Calculated properties

Si2N2O (Cmc21) by mTASK → computed maximum gap around the Fermi energy 7.843 eV, computed energy gap between occupied and unoccupied states 7.843 eV